DFT results

- C<sub>2</sub>Si<sub>2</sub>SnTi (P3m1): PBEsol energy of formation 0.45 eV per atom
- gold(I) bromide, two-dimensional structure, +6% uniaxial strain in its plane, at right angles to a shortest lattice vector, other dimensions held: PBEsol electron affinity 3.26 eV
- Bi<sub>4</sub>CdFeGa<sub>4</sub> (C222), at 4.5 GPa: PET-OMat-S (machine-learned potential) volume 23.2 Å³ per atom
- L10 FeNi: PET-OMat-S (machine-learned potential) energy relative to the P4mm structure -27.33 meV/atom
- ordered In<sub>0.25</sub>Ga<sub>0.25</sub>Al<sub>0.5</sub>Sb (P1), P1 order with 50% unlike pairs: revTPSS (remark: doubtful: it includes the strain energy of another functional's geometry) energy relative to the Cm order with 46% unlike pairs 1.013 meV/atom
- LiNbTeO6 (R3): PBE (remark: doubtful) theoretical smallest direct gap 2.442 eV
- spinel CdSe<sub>4</sub>Y<sub>2</sub>, +1.5% shear strain between [110] and [001]: PBEsol hole mass (harmonic mean over directions) 0.325 m_e, energy relative to the unstrained cell 0.463 meV/atom, shear stress 0.351 GPa
- Ga<sub>3</sub>O<sub>6</sub>Sc (R3), +0.75% uniaxial strain along [11-20]: PBE lattice constant a 5.129 Å, lattice constant c 13.81 Å, density 5.513 g/cm³, mean distance to the nearest neighbour 1.964 Å, shortest distance from Ga to its first shell of neighbours 1.943 Å, longest distance from Ga to its first shell of neighbours 2.152 Å
- Hf2SeSF4 (P4/mmm): PBE lattice constant a 4.152 Å, lattice constant c 19.88 Å, density 5.272 g/cm³, mean distance to the nearest neighbour 2.178 Å, shortest distance from S to its first shell of neighbours 2.418 Å, longest distance from S to its first shell of neighbours 2.424 Å
- AgF<sub>6</sub>FeK<sub>2</sub> (I4/mmm): PBE+U lattice constant a 6.169 Å, lattice constant c 8.709 Å
- ordered In<sub>0.75</sub>Al<sub>0.25</sub>As (Cm): HSE06@PBE theoretical band gap 0.84 eV
- ordered WS<sub>0.75</sub>Se<sub>1.25</sub> (P3m1), +1.5% uniaxial strain along [0001]: LDA hole mass (harmonic mean over directions) 0.743 m_e